Ca2MgS3 (P-3m1) was studied in HSE06, where its magnetic moment equals 0.00 μB/atom. Within r2SCAN+rVV10, CeB (Cmcm) is found to have a magnetic moment of 0.00 μB/atom.